GaNi6Fe3 [P21/m] by r2SCAN meta-GGA -> net magnetization 1.22 Bohr magnetons per atom
Al3MnY2 [R-3m] by r2SCAN meta-GGA -> minimum manganese–aluminum bond distance d_min 2.75 Å, minimum yttrium–aluminum bond distance d_min 3.21 Å
InLaO3 [Imma] by r2SCAN meta-GGA -> formation energy from the elements -2.77 eV/atom
CdRb2O2 [Pbcn] by r2SCAN meta-GGA -> B_0 43 GPa
rocksalt ZrN [Fm-3m] by r2SCAN meta-GGA -> average interband dielectric loss factor ε″ over the 800–2500 nm band 0.49
TaEuCsS4 [P21/m] by r2SCAN+rVV10 -> depth of the opposite-spin VBM below the overall VBM 2.19 eV, conduction band edge splitting ΔE_c between spin channels 0.05 eV
Ca2PdGa6 [C2/m] by r2SCAN meta-GGA -> energy width ΔE of the hyperbolic window 0.00 eV, average interband dielectric loss factor ε″ over the 800–2500 nm band 44
Tl2B4O7 [P-1] by r2SCAN meta-GGA -> computed SOC-corrected minimum direct gap 3.48 eV
CrLi3F6 [C2/c] by r2SCAN+U -> c-axis hole mass m_h,c 12 m₀
GdBiCu2O2S2 [P4mm] by r2SCAN meta-GGA -> site-averaged Gd spin moment (incl. induced contributions) 7 μ_B
FeSc3Y [Pm-3m] by r2SCAN meta-GGA -> μ_Y 0.12 μ_B, μ_Sc 0.14 μ_B, μ_Fe -1.00 μ_B
TiPbTlBr6 [P1] by r2SCAN+U+rVV10 -> m_e* at 12° from b 4.8 m₀, effective mass m_n* for electrons 24° away from [11−1] 9.2 m₀, effective mass m_n* for electrons 24° away from [101] 11 m₀
Ir6FeMn [P4/mmm] by r2SCAN meta-GGA -> zz component of the Mn electric-field-gradient tensor in its principal axis system -1.09 ×10²¹ V/m², asymmetry parameter of the electric field gradient at Mn 0.00, magnitude of C_Q(Mn) 8.70 MHz, frequency of the uppermost Mn NQR line 2.61 MHz, zz component of the Fe electric-field-gradient tensor in its principal axis system -0.58 ×10²¹ V/m², asymmetry parameter of the electric field gradient at Fe 0.00
CoY2La2 [C2/m] by r2SCAN meta-GGA -> La 5d projected DOS at the Fermi level (states/eV per La atom) 1.21, La 4f projected DOS at the Fermi level (states/eV per La atom) 0.12, Y 4d projected DOS at the Fermi level (states/eV per Y atom) 1.03, Co 3d projected DOS at the Fermi level (states/eV per Co atom) 0.33
UPaNa2O6 [P21/c] by r2SCAN meta-GGA -> formation energy from the elements -3.22 eV/atom
ZnPtPd [I4mm] by r2SCAN meta-GGA -> 450 nm reflectance 54 %, 550 nm reflectance 59 %, 633 nm reflectance 62 %, 650 nm reflectance 63 %
TiNa2Sb2S6 [C2/m] by r2SCAN meta-GGA -> mean atomic volume 23.0 A^3/atom
Fe2PbKBr8 [C2/m] by r2SCAN+U+rVV10 -> centroid of the occupied Fe 3d PDOS (E_VBM = 0) -5.22 eV, 4p orbital population per Br atom (occupied states) 5.5, centroid of the occupied Br 4p PDOS (E_VBM = 0) -2.29 eV
Ni5Fe [Amm2] by r2SCAN meta-GGA -> ω_p 6.30 eV, Fermi-surface rms average of v_F 3.97 ×10⁵ m/s, ρ_0λ product 7.01 ×10⁻¹⁶ Ω m², lowest Drude plasma frequency 5.86 eV, largest principal plasma frequency 7.05 eV, ρλ product along the best axis 5.01 ×10⁻¹⁶ Ω m²
Ba2Ni4InSn [P-3m1] by r2SCAN meta-GGA -> avg. Bader charge (Ba) 1.19 e, avg. Bader charge (Ni) -0.50 e, avg. Bader charge (In) -0.12 e, avg. Bader charge (Sn) -0.28 e
Au2Ag3Y2 [Cmmm] by r2SCAN meta-GGA -> zz component of the Y electric-field-gradient tensor in its principal axis system 4.48 ×10²¹ V/m², asymmetry parameter of the electric field gradient at Y 0.19
TiCuLa2S5 [Cmc21] by r2SCAN shifted to the HSE06 gap -> zero-frequency electronic refractive index 2.96, ion-clamped dielectric constant 8.74, refractive index n (λ = 589 nm) 3.43, long-wavelength birefringence 0.063, 589 nm birefringence 0.379, E_onset (direct absorption, α = 1/μm) 1.58 eV
Ga4AuPd2 [C2/m] by r2SCAN meta-GGA -> energy width ΔE of the hyperbolic window 0.00 eV, average interband dielectric loss factor ε″ over the 800–2500 nm band 32
La2Ir4CuAs3 [P-4m2] by r2SCAN meta-GGA -> ω_p 2.92 eV, Fermi-surface rms average of v_F 4.35 ×10⁵ m/s, ρ_0λ product 26.2 ×10⁻¹⁶ Ω m², lowest Drude plasma frequency 1.94 eV, largest principal plasma frequency 3.30 eV, ρλ product along the best axis 20.5 ×10⁻¹⁶ Ω m²